Computed values

Q: What does DFT-r2SCAN give for a neutral missing germanium atom (site 8 of 8) in ordered Sn₀.₃₇₅Si₀.₁₂₅Ge₀.₅ (Cm, no. 8) (48-site supercell) (remark: doubtful: a label or description may not fit the structure that was computed)?
A: The mean outward relaxation of the nearest neighbours around the defect is -0.493 Å.

Task: estimate the DFT-r2SCAN result for a neutral Cu-on-Mg antisite (6-fold site) in Mg2Co3CuO8 (R3m) (28-atom cell).
Answer: mean outward relaxation of the nearest neighbours around the defect -0.024 Å and largest host-atom relaxation distance 0.056 Å